Calculated properties

rigid-ion Morse (force field) predicts that MgZnO<sub>2</sub> [P3m1] has a total energy with respect to the P-3m1-ordered phase of -0.158 meV per atom.

DFT (LDA) gives NbTiAlC [P6<sub>3</sub>mc] (remark: doubtful: it includes the strain energy of another functional's geometry) a total energy with respect to the P-3m1-ordered phase of -23.56 meV per atom.